| compound | space group | system | functional | remark | maximum zone-center phonon frequency (no LO-TO splitting) [cm⁻¹] |
|---|---|---|---|---|---|
| CaAgAl6 | P4/mmm | - | PBEsol | without LO-TO splitting | 405 |
| Sn₃HfS₃Se₅ | P3m1 | +0.5% [11-20] uniaxial strain | r²SCAN+D3(BJ) | without LO-TO splitting | 327 |